{"formula": "Fe2O3", "sg": "R-3c", "xc": "r2SCAN+SOC", "remark": "doubtful: the result may owe much to the strain of another method's geometry", "electronic DOS in a window of about ±0.2 eV centered on the Fermi energy [states/eV per atom]": 0.636, "maximum local spin moment [μB]": 3.583, "expt.": "ordered moment = 5 μB (α, corundum, for Fe)"}
{"formula": "MgTiPdIn", "sg": "P4mm", "xc": "HSEsol", "cell volume per atom [Å^3/atom]": 17.7}
{"formula": "ordered In0.2Al0.8N", "sg": "R-3m", "case": "-1.6% equibiaxial strain in (0001)", "xc": "DFT (PBEsol)", "cell volume per atom [Å^3/atom]": 8.9}
{"formula": "CoCu2In2", "sg": "P3m1", "case": "8 GPa", "xc": "hybrid DFT (HSE06)", "remark": "doubtful", "maximum local spin moment [μB]": 1.935}
{"formula": "YHI2", "sg": "P63/mmc", "xc": "rVV10", "remark": "without LO-TO splitting", "highest phonon wavenumber at q = 0 (without LO–TO splitting) [cm-1]": 883}
{"formula": "HgMg3S2Se2", "sg": "Pmm2", "xc": "DFT (PBEsol)", "theoretical lowest direct band-gap energy E_dir [eV]": 1.357}
{"formula": "HfZr2Al", "sg": "I4/mmm", "xc": "DFT (r2SCAN)", "cell volume per atom [Å^3/atom]": 20.9}
{"formula": "Ga4AlN4As", "sg": "I-4m2", "xc": "DFT (r2SCAN)", "a-axis lattice constant [Å]": 3.336, "lattice parameter c [Å]": 23.36, "density [g/cm^3]": 5.581, "⟨dNN⟩ [Å]": 2.004, "shortest Ga–neighbor distance in the first coordination shell [Å]": 1.984, "d_max from Ga to its first coordination shell [Å]": 1.987}